Calculated properties

We ran r2SCAN on a pair of substitutional nickel (replacing copper) and interstitial boron atoms in cubic Cu in No. 225 (supercell of 108 sites, pair distance 3.13 Å, 3 shared host neighbours, B with 6 neighbouring Cu) and found that its d<sub>min</sub>(B-Cu) is 1.94 angstrom.